First-principles data

At the r2SCAN+rVV10 level, Al_4 on ML 1T-HfS2 (lowest-energy structure lying parallel to the surface) (remark: the flat form isn't level) shows a shortest Al-Al distance within the cluster of 2.60 Å, a shortest distance to a surface S atom of 2.35 Å, a net Bader charge on the cluster of 3.68 e, a net Hirshfeld spin moment on the cluster of 0.0 μB and an adhesion energy against the free cluster frozen in this shape (positive if bound) of 4.49 eV.